formula  space group  case  functional  work function [eV]
ZnKP  P6_3/mmc  (0001) surface  r2SCAN+rVV10  1.35
Ru2Si  Pnma  (012) surface  r2SCAN meta-GGA  4.78
Sc2LiPo2Te2  P-3m1  (0001) surface  r2SCAN+rVV10  5.99
BiAuBa  P6_3/mmc  (10-12) surface  r2SCAN+rVV10  3.44